1. underdense amorphous InGaZnO₄ of density 4.75 g/cm³, O atom (bonded to 2 In, 1 Ga and 1 Zn; 2.92 Å from the defect) at interstitial H (charge +1; as a hydroxyl; nearest metals In at 2.5 Å, In at 2.5 Å, Zn at 2.6 Å, In at 2.7 Å and In at 2.7 Å): LAK on r2SCAN geometries (remark: such values missed their lab check; a learned potential made the glass) C_Q (e²qQ/h) of ¹⁷O -1.25 MHz